Calculated properties

We ran DFT (r2SCAN) on AlZn3Au4Ba2 (P-4m2) and found that its CIELAB lightness L* is 83, its a* is 1, its b* is -2 and its chroma (C*ab) is 3.
When HgAsP (Cm) is calculated with hybrid DFT (HSE06), the theoretical electronic band gap is 0.00 eV.
When Pd3RhCa2Ge4 (P-4m2) is calculated with DFT (r2SCAN), the number of 4p electrons per germanium atom in filled states is 3.0 and the occupied Ge 4p band center relative to the Fermi level is -3.43 eV.
When InScMgSe3 (Cmcm) is calculated with r2SCAN + SOC, the hole-band spin splitting is 0.00 meV, the VB spin-splitting coefficient α is 0.00 eV Å, the conduction-band spin splitting Δc is 0.00 meV and the conduction-band spin-splitting coefficient α is 0.00 eV Å.